Compound & Symmetry & Method & Density of electronic states g(E) within roughly 0.4 eV on either side of the Fermi level [states/eV per atom] \\
\hline
Ca4YScS6 & C2/m & r2SCAN meta-GGA & 0.336 \\
AlGa2V3Zn6 & C2/m & v2-sregTM & 0.361 \\